Simulation summary

Within EAM (force field), hexagonal Ni3Pb (P63/mmc, #194) (remark: doubtful: it relaxed to a cell whose proportions differ from the given one's by over 8%; without LO-TO splitting) is found to have a highest Γ-point phonon frequency of 236 cm-1.
Within DFT-r2SCAN, monoclinic ordered Cd0.75Zn0.25Se0.75Te0.25 (Cm, #8) (-0.75% strain applied along the [100] axis) (remark: without LO-TO splitting) is found to have a highest Γ-point phonon frequency of 195 cm-1.
Within PET-OMat-S (machine-learned potential), tetragonal MnO6Sr2Te (I4/m, #87) (remark: not the ground state; without LO-TO splitting) is found to have a highest Γ-point phonon frequency of 665 cm-1.
PtCdAg2 (P4mm) was studied in DFT-PBEsol (remark: without LO-TO splitting), where its highest Γ-point phonon frequency equals 179 cm-1.
tetragonal CdPb4S3Se2 (I4mm, #107) ((110)-plane biaxial strain: +1.5%) was studied in MACE-MPA-0 (machine-learned potential) (remark: without LO-TO splitting), where its highest Γ-point phonon frequency equals 219 cm-1.
Within DFT-HSE06, CaC2-type C2Y ((001)-plane biaxial strain: +2%) (remark: without LO-TO splitting) is found to have a highest Γ-point phonon frequency of 1725 cm-1.
Within PET-OMAD-S (machine-learned potential), orthorhombic InIr2Y2 (Immm, #71) ((100)-plane biaxial strain: +3%) (remark: without LO-TO splitting) is found to have a highest Γ-point phonon frequency of 187 cm-1.
Within DFT-HSE06, AlB3P2As2 (Cmm2) (on the lattice of AlB3P2Sb2) (remark: without LO-TO splitting) is found to have a highest Γ-point phonon frequency of 618 cm-1.